Simulation summary

| Compound | Symmetry | System | Method | Remark | Result | experiment |
|---|---|---|---|---|---|---|
| rhombohedral InAgSe2 | #160 | - | AM05 | doubtful: it includes the strain energy of another functional's geometry | enthalpy of formation -0.28 eV/atom | InAgSe2 (I-42d): formation enthalpy = -241.8 kJ/mol |
| TlInSb4 | P6/mmm | 1 + 1 superlattice | r²SCAN | - | enthalpy of formation 0.11 eV/atom | - |
| rhombohedral LaBaNO | #160 | - | BEEF-vdW | - | atomic volume 20.4 Å³/atom | - |
| Y2MnRh2 | Immm | - | BEEF-vdW | doubtful: it includes the strain energy of another functional's geometry | enthalpy of formation -0.63 eV/atom | - |
| Nb5RuSiGe | P-4m2 | 2 + 2 superlattice | MACE-MPA-0 (machine-learned potential) | - | incompressibility 204 GPa | - |
| rhombohedral CdHgSTe | #160 | - | r2SCAN+D3(BJ) | - | calculated E_gap 0.00 eV | - |
| Sb2SSe2 | - | sheet | r2SCAN+D3(BJ) | - | calculated lowest direct band-gap energy E_dir 0.993 eV | - |
| monoclinic GaAlSc2N4 | #6 | 1 + 1 superlattice | GGA-PBEsol | - | arithmetic mean of the Voigt and Reuss shear moduli 47.73 GPa; modulus of elasticity (Hill average) 129.4 GPa; maximum zone-centre vibrational frequency of the computational cell 704.0 cm^-1; median optical transition energy E_med 6.129 eV; Poisson's ratio (Hill) 0.355; longitudinal sound speed in the polycrystalline material 7.218 km/s | - |
| rhombohedral IrCoLiSi | #166 | 2 + 2 superlattice | GGA-PBEsol | - | enthalpy of formation -0.56 eV/atom | - |
| CaPbCu4O6 | Pmm2 | 1 + 1 superlattice | PBEsol+DMFT | - | long-time d-shell moment in the paramagnet (maximum over sites) 0.818 μB; largest instantaneous d-shell moment m_inst 0.935 μB | - |
| hexagonal In2Au | #194 | - | PET-OMAD-S (machine-learned potential) | - | enthalpy of formation -0.10 eV/atom | In2Au (Fm-3m): formation enthalpy = -18 kcal/mol, or -0.26 eV/atom (298.15 K) |
| tetragonal SiSe2 | #122 | - | GGA-PBEsol | - | incompressibility 23 GPa | - |
| tetragonal NiCo | #123 | 3 + 3 superlattice | PBEsol+DMFT | - | long-time d-shell moment in the paramagnet (maximum over sites) 0.804 μB; largest instantaneous d-shell moment m_inst 1.617 μB; quasiparticle mass renormalization 2.169 | - |
| tetragonal PdNiSc2 | #123 | 1 + 1 superlattice | GGA-PBEsol | - | Debye temperature derived from elastic moduli 351.8 K | - |
| tetragonal ZrCeS4 | #123 | 1 + 1 superlattice | GGA-PBEsol | - | enthalpy of formation -1.56 eV/atom | - |
| MgZnPd6Cu4 | P-3m1 | 2 + 2 superlattice | r²SCAN | - | atomic volume 13.7 Å³/atom | - |
| monoclinic Bi2Fe2Sr2N | #12 | - | GGA-PBEsol | not the ground state | average distance d_avg from Bi to the 3 nearest atoms 2.626 angstrom | - |
| bct Sn | #139 | - | WC | - | incompressibility 51 GPa | bulk modulus = 56.65 GPa (body-centered tetragonal, high-pressure phase, extrapolated to zero pressure, diamond anvil XRD) |
| rhombohedral SmLiTe2 | #166 | - | SevenNet-l3i5 (machine-learned potential) | - | enthalpy of formation -1.31 eV/atom | - |
| rhombohedral MoNbSe4 | #160 | 1 + 1 superlattice | rSCAN | - | density of electronic states g(E) within roughly 0.4 eV on either side of the Fermi level 0.390 states/eV per atom | - |
| tetragonal NiWBaAs2 | #119 | - | LDA | - | density of electronic states g(E) within roughly 0.4 eV on either side of the Fermi level 0.710 states/eV per atom | - |
| trigonal CuNi3Ca2Ge2 | #156 | - | GGA-PBEsol | - | Debye temperature derived from elastic moduli 348.8 K | - |
| orthorhombic CoPt2W | #63 | - | r²SCAN | doubtful: it includes the strain energy of another functional's geometry | enthalpy of formation -0.13 eV/atom | - |
| Co3Cu | Imm2 | - | MACE-MPA-0 (machine-learned potential) | - | atomic volume 11.1 Å³/atom | - |
| rhombohedral SnHfZn2O6 | #146 | 2 + 2 superlattice | HSE | doubtful: two programs disagree under PBEsol | orientationally averaged effective hole mass (harmonic average) 2.981 m_0 | - |
| orthorhombic Ga2ZnSe2S2 | #35 | 1 + 1 superlattice | HSE | - | atomic volume 22.6 Å³/atom | - |
| Nb2Co3Ru | R-3m | - | PET-OMat-S (machine-learned potential) | - | atomic volume 13.4 Å³/atom | - |
| monoclinic TaHfTi2C2N2 | #8 | 1 + 1 superlattice | r²SCAN | - | enthalpy of formation -1.39 eV/atom | - |
| Ag2Sb2TeSe | Pmc21 | 1 + 1 superlattice | r²SCAN | - | density 5.885 g/cm3; mean distance to the closest neighbouring atom 2.669 angstrom; unit-cell edge length a 4.446 angstrom; b-axis length 6.435 angstrom; length of lattice vector c 13.13 angstrom; average distance d_avg from Te to the 4 nearest atoms 2.778 angstrom | - |
| trigonal Ni3Fe3C2 | #149 | 2 + 2 superlattice | GGA-PBEsol | - | atomic volume 9.6 Å³/atom | - |
| hexagonal AgYGe | #194 | - | GGA-PBEsol | - | density of electronic states g(E) within roughly 0.4 eV on either side of the Fermi level 0.379 states/eV per atom | - |
| orthorhombic CuTiAu4 | #38 | 1 + 1 superlattice | SevenNet-l3i5 (machine-learned potential) | - | Debye temperature derived from elastic moduli 136.9 K | - |